DFT results

We ran PBEsol on HSE06 geometries on the C_O defect in monoclinic HfO2 (charge -1, spin 1/2, on the O site with 4 Hf at a mean 2.20 Å, about C1 symmetry, nucleus: Hf with 6 O at 2.05 to 2.29 Å and 1 C at 2.18 Å, 2.18 Å from the atom with the most spin) (remark: this charge is never the stable one) and found that its atomic spin population (Voronoi partitioning) is 0.018 electrons. When Ti on Si's site in diamond cubic Si (Fd-3m) (charge -1, spin 1/2, about D2d symmetry, nucleus: Si with 3 Si at 2.33 to 2.34 Å and 1 Ti at 2.50 Å, 2.5 Å from the atom with the most spin, mean of 4 alike) is calculated with DD-PBE0 on HSE06 geometries (remark: sensitive to the k-mesh), the atomic spin population (Voronoi partitioning) is 0.014 electrons. We ran PBEsol on HSE06 geometries on Al_Si–H_i in Si2N2O (Cmc21) (charge +1, spin 1/2, about C1 symmetry, nucleus: Al with 1 O at 1.68 Å and 3 N at 1.78 to 1.93 Å, part of the defect, 1.88 Å from the atom with the most spin) and found that its atomic spin population (Voronoi partitioning) is -0.002 electrons. We ran DD-PBE0 on HSE06 geometries on P_Si–P_Si in β-Si3N4 (charge -1, spin 1/2, about C1 symmetry, nucleus: P with 4 N at 1.54 to 1.70 Å, part of the defect, 4.57 Å from the atom with the most spin) (remark: this charge is never the stable one) and found that its atomic spin population (Voronoi partitioning) is 0.000 electrons. When the V_Ga defect in zinc-blende GaAs (charge -2, spin 1/2, about C3v symmetry, nucleus: Ga with 4 As at 2.45 to 2.46 Å, 6.21 Å from the atom with the most spin, mean of 3 alike) is calculated with HSE06 (remark: sensitive to the k-mesh), the atomic spin population (Voronoi partitioning) is 0.008 electrons, the local p-channel spin population (PAW-sphere projection) is 0.006 electrons and the d contribution to the site's PAW-sphere spin magnetisation is 0.002 electrons. We ran HSE06 on the Co_Si defect in 4H-SiC (P63mc) (4H polytype, charge -1, spin 2, on the hexagonal site of Si, about Cs symmetry, nucleus: Co with 4 C at 1.98 to 2.00 Å, part of the defect and with the most spin) (remark: the ground state is unsure) and found that its atomic spin population (Voronoi partitioning) is 2.837 electrons, its PAW-sphere s spin population of the atom is 0.009 electrons, its local p-channel spin population (PAW-sphere projection) is 0.164 electrons and its d contribution to the site's PAW-sphere spin magnetisation is 2.579 electrons. We ran HSE06 on B_Ge–V_Ge in diamond-cubic Ge (at the measured lattice, charge 0, spin 1/2, about Cs symmetry, nucleus: Ge with 4 Ge at 2.45 to 2.46 Å, 4.09 Å from the atom with the most spin) (remark: sensitive to the k-mesh) and found that its atomic spin population (Voronoi partitioning) is 0.036 electrons, its PAW-sphere s spin population of the atom is 0.004 electrons, its local p-channel spin population (PAW-sphere projection) is 0.018 electrons and its d contribution to the site's PAW-sphere spin magnetisation is 0.001 electrons. When the V_N defect in wurtzite AlN (charge +2, spin 1/2, about C3v symmetry, nucleus: Al with 4 N at 1.87 to 1.92 Å, 2.97 Å from the atom with the most spin, mean of 6 alike) is calculated with PBEsol on HSE06 geometries, the atomic spin population (Voronoi partitioning) is 0.003 electrons. When Mg on Si's site next to interstitial H in α-quartz SiO2 (P3221) (charge 0, spin 1/2, about C1 symmetry, nucleus: Si with 4 O at 1.61 Å, 1.61 Å from the atom with the most spin) is calculated with PBEsol on HSE06 geometries, the atomic spin population (Voronoi partitioning) is 0.001 electrons. When the Co_Ga defect in InGaZnO4 (P2/m) (Ga and Zn ordered in rows, charge 0, spin 2, about Cs symmetry, nucleus: O with 1 Ga at 1.88 Å, 2 Zn at 1.97 Å and 1 Co at 2.16 Å, 2.16 Å from the atom with the most spin) is calculated with r2SCAN on HSE06 geometries, the atomic spin population (Voronoi partitioning) is 0.077 electrons.